We ran r2SCAN on W on Hf's site next to a vacancy of Hf in monoclinic HfO2 (space group P21/c) (net spin 0 μB at charge -2 and 1 μB at charge -3) (remark: the host also self-traps holes; such energies were too low in their lab check) and found that its photon energy of vertical emission on hole capture at charge -3, if radiative is 2.40 eV and its vertical photoionisation energy for hole release from charge state -2 is 4.18 eV.
We ran HSE06 on a V_O-Ge_Al pair in α-alumina (space group #167) (total magnetization (μB): 0 for q = +3, 1 for q = +2, metastable minimum for q = +3) (remark: one charge is never the lowest (negative U); the pair isn't bound at some charges; such energies were too low in their lab check) and found that its vertical transition energy for radiative electron capture, initial charge state +3 is 4.07 eV, its vertical photoionization energy for electron emission from charge state +2 is 7.50 eV, its photon energy of vertical emission on hole capture at charge +2, if radiative is 0.61 eV and its vertical photoionisation energy for hole release from charge state +3 is 4.04 eV.
When P_Ga in zinc-blende gallium phosphide (space group #216) (total spin moment of 1 μB in the +1 charge state and 0 μB in the 0 charge state) is calculated with r2SCAN (remark: such energies were too low in their lab check), the vertical transition energy for radiative electron capture, initial charge state +1 is 0.57 eV and the vertical photoionisation energy for hole release from charge state +1 is 1.27 eV.
When Ca on Ga's site next to a vacancy of Ga in wurtzite GaN (space group P63mc) (net spin 2 μB at charge -2 and 1 μB at charge -3) is calculated with DD-r²SCAN (remark: one charge is never the lowest (negative U); the pair isn't bound at some charges; such values missed their lab check), the vertical transition energy for radiative electron capture, initial charge state -2 is 0.70 eV, the vertical photoionization energy for electron emission from charge state -3 is 1.92 eV, the photon energy of vertical emission on hole capture at charge -3, if radiative is 1.77 eV and the vertical photoionisation energy for hole release from charge state -2 is 2.99 eV.
We ran r2SCAN on Sb on Ga's site in zinc-blende GaSb (space group F-43m) (net spin 0 μB at charge +2 and 1 μB at charge +1) (remark: such energies were too low in their lab check) and found that its vertical transition energy for radiative electron capture, initial charge state +2 is 0.21 eV, its vertical photoionization energy for electron emission from charge state +1 is 0.37 eV, its photon energy of vertical emission on hole capture at charge +1, if radiative is 0.06 eV and its vertical photoionisation energy for hole release from charge state +2 is 0.21 eV.
We ran HISS on Al_C in 4H-silicon carbide (space group #186) (C(k) site, total magnetization 2 μ_B (q = +3) and 1 μ_B (q = +2)) (remark: the spin is unsure; the same atoms are lower as another defect; such values missed their lab check) and found that its vertical transition energy for radiative electron capture, initial charge state +3 is 2.25 eV, its vertical photoionization energy for electron emission from charge state +2 is 3.27 eV, its photon energy of vertical emission on hole capture at charge +2, if radiative is 0.41 eV and its vertical photoionisation energy for hole release from charge state +3 is 1.43 eV.
We ran r2SCAN on Tc on Si's site in diamond cubic Si (space group Fd-3m) (net spin 1 μB at charge 0 and 0 μB at charge -1) (remark: such energies were too low in their lab check) and found that its vertical transition energy for radiative electron capture, initial charge state 0 is 0.52 eV, its vertical photoionization energy for electron emission from charge state -1 is 0.63 eV, its photon energy of vertical emission on hole capture at charge -1, if radiative is 0.14 eV and its vertical photoionisation energy for hole release from charge state 0 is 0.25 eV.
We ran r2SCAN on a V_O-Sc_Hf pair in HZO (space group #7) (O site, 2 Hf + 1 Zr neighbours at a mean 2.11 Å, net moment 0 μB at charge +1 and 1 μB at charge 0) (remark: the host also self-traps holes; such energies were too low in their lab check) and found that its photon energy of vertical emission on hole capture at charge 0, if radiative is 2.19 eV and its vertical photoionisation energy for hole release from charge state +1 is 4.23 eV.
We ran DD-r²SCAN on Ni on In's site in zinc-blende InP (space group F-43m) (net spin 3 μB at charge 0 and 2 μB at charge -1) (remark: such values missed their lab check) and found that its vertical transition energy for radiative electron capture, initial charge state 0 is 0.94 eV, its vertical photoionization energy for electron emission from charge state -1 is 1.28 eV, its photon energy of vertical emission on hole capture at charge -1, if radiative is 0.20 eV and its vertical photoionisation energy for hole release from charge state 0 is 0.54 eV.
When As_O in cubic indium oxide (total spin moment of 1 μB in the +2 charge state and 0 μB in the +1 charge state) is calculated with HSE06 (remark: it has rearranged away from the named sites; one charge is never the lowest (negative U); the host also self-traps holes; such energies were too low in their lab check), the photon energy of vertical emission on hole capture at charge +1, if radiative is 0.75 eV and the vertical photoionisation energy for hole release from charge state +2 is 2.32 eV.
When Sn_Zr in monoclinic zirconia (space group #14) (total spin moment of 1 μB in the -1 charge state and 0 μB in the -2 charge state) is calculated with HSE06 (remark: one charge is never the lowest (negative U); such energies were too low in their lab check), the vertical transition energy for radiative electron capture, initial charge state -1 is 0.15 eV and the vertical photoionization energy for electron emission from charge state -2 is 2.32 eV.
We ran HSE06 on Sb on Hf's site in HfSiO4 (space group I41/amd) (net spin 1 μB at charge 0 and 0 μB at charge -1) (remark: one charge is never the lowest (negative U); such energies were too low in their lab check) and found that its vertical transition energy for radiative electron capture, initial charge state 0 is 2.87 eV, its vertical photoionization energy for electron emission from charge state -1 is 5.22 eV, its photon energy of vertical emission on hole capture at charge -1, if radiative is 2.03 eV and its vertical photoionisation energy for hole release from charge state 0 is 4.37 eV.
When a Hᵢ-Ti_Al pair in w-aluminum nitride (total magnetization (μB): 0 for q = +2, 1 for q = +1, metastable minimum for q = +1) is calculated with DD-r²SCAN (remark: one charge is never the lowest (negative U); the pair isn't bound at some charges; such values missed their lab check), the vertical transition energy for radiative electron capture, initial charge state +2 is 2.31 eV, the vertical photoionization energy for electron emission from charge state +1 is 4.15 eV, the photon energy of vertical emission on hole capture at charge +1, if radiative is 2.50 eV and the vertical photoionisation energy for hole release from charge state +2 is 4.33 eV.
When a V_O-Mg_Si pair in alpha-quartz silica (space group #154) (total magnetization (μB): 0 for q = +2, 1 for q = +1, metastable minimum for q = +1) is calculated with HISS (remark: it has rearranged away from the named sites; a lower electronic state was found; an unsure charge correction; such values missed their lab check), the vertical transition energy for radiative electron capture, initial charge state +2 is 1.31 eV and the vertical photoionisation energy for hole release from charge state +2 is 7.67 eV.
When a Hᵢ-Cᵢ pair in diamond (carbon) (total spin moment of 1 μB in the 0 charge state and 0 μB in the -1 charge state) is calculated with DD-r²SCAN (remark: such values missed their lab check), the vertical transition energy for radiative electron capture, initial charge state 0 is 1.04 eV, the vertical photoionization energy for electron emission from charge state -1 is 1.17 eV, the photon energy of vertical emission on hole capture at charge -1, if radiative is 4.42 eV and the vertical photoionisation energy for hole release from charge state 0 is 4.55 eV.
We ran HISS on a V_Ga-Zn_Ga pair in ZB gallium arsenide (total spin moment of 2 μB in the 0 charge state and 1 μB in the -1 charge state) (remark: the same atoms are lower as another defect; it has rearranged away from the named sites; such values missed their lab check) and found that its vertical transition energy for radiative electron capture, initial charge state 0 is 0.28 eV, its vertical photoionization energy for electron emission from charge state -1 is 1.59 eV, its photon energy of vertical emission on hole capture at charge -1, if radiative is 0.12 eV and its vertical photoionisation energy for hole release from charge state 0 is 1.44 eV.
When Fe_Ti in anatase (titanium dioxide) (total spin moment of 4 μB in the 0 charge state and 5 μB in the -1 charge state) is calculated with HSE06 (remark: such energies were too low in their lab check), the vertical transition energy for radiative electron capture, initial charge state 0 is 1.34 eV and the vertical photoionization energy for electron emission from charge state -1 is 3.66 eV.
We ran DD-r²SCAN on C on Si's site next to C on Si's site in beta-Si3N4 (space group P63/m) (net spin 1 μB at charge -1 and 0 μB at charge -2, in a metastable form at charge -2) (remark: one charge is never the lowest (negative U); such values missed their lab check) and found that its vertical transition energy for radiative electron capture, initial charge state -1 is 0.85 eV, its vertical photoionization energy for electron emission from charge state -2 is 2.86 eV, its photon energy of vertical emission on hole capture at charge -2, if radiative is 4.09 eV and its vertical photoionisation energy for hole release from charge state -1 is 6.10 eV.
We ran HISS on Zn_Si in zinc-blende SiGe (ordered compound, not a random alloy, M_tot(q = 0) = 2 μB, M_tot(q = -1) = 1 μB) (remark: the spin is unsure; such values missed their lab check) and found that its vertical transition energy for radiative electron capture, initial charge state 0 is 1.06 eV, its vertical photoionization energy for electron emission from charge state -1 is 1.22 eV, its photon energy of vertical emission on hole capture at charge -1, if radiative is 0.13 eV and its vertical photoionisation energy for hole release from charge state 0 is 0.29 eV.
We ran r2SCAN on Cr_Si in sinoite (disilicon dinitride oxide) (total spin moment of 3 μB in the -1 charge state and 4 μB in the -2 charge state) (remark: such energies were too low in their lab check) and found that its vertical transition energy for radiative electron capture, initial charge state -1 is 0.10 eV, its vertical photoionization energy for electron emission from charge state -2 is 1.97 eV, its photon energy of vertical emission on hole capture at charge -2, if radiative is 3.66 eV and its vertical photoionisation energy for hole release from charge state -1 is 5.53 eV.
When S_O in β-gallium oxide (space group #12) (3-fold Ga-coordinated O site, mean distance 1.91 Å, total magnetic moment 1 μB for q = +1 and 0 μB for q = 0) is calculated with HISS (remark: one charge is never the lowest (negative U); such values missed their lab check), the vertical transition energy for radiative electron capture, initial charge state +1 is 2.63 eV and the vertical photoionization energy for electron emission from charge state 0 is 4.83 eV.
We ran HISS on an In_Ge-Ga_Ge pair in germanium-I (total spin moment of 1 μB in the -1 charge state and 0 μB in the -2 charge state) (remark: the pair isn't bound at some charges; such values missed their lab check) and found that its vertical transition energy for radiative electron capture, initial charge state -1 is 0.31 eV, its vertical photoionization energy for electron emission from charge state -2 is 0.68 eV, its photon energy of vertical emission on hole capture at charge -2, if radiative is 0.38 eV and its vertical photoionisation energy for hole release from charge state -1 is 0.75 eV.
When C_O in rock-salt magnesium oxide (total spin moment of 1 μB in the -1 charge state and 0 μB in the -2 charge state) is calculated with HISS (remark: such values missed their lab check), the vertical transition energy for radiative electron capture, initial charge state -1 is 0.92 eV, the vertical photoionization energy for electron emission from charge state -2 is 3.34 eV, the photon energy of vertical emission on hole capture at charge -2, if radiative is 4.47 eV and the vertical photoionisation energy for hole release from charge state -1 is 6.89 eV.
We ran HISS on Sn_La in hexagonal lanthanum oxide (space group #164) (total spin moment of 1 μB in the -2 charge state and 0 μB in the -3 charge state) (remark: one charge is never the lowest (negative U); the same atoms are lower as another defect; the host also self-traps holes; such values missed their lab check) and found that its photon energy of vertical emission on hole capture at charge -3, if radiative is 3.86 eV and its vertical photoionisation energy for hole release from charge state -2 is 5.88 eV.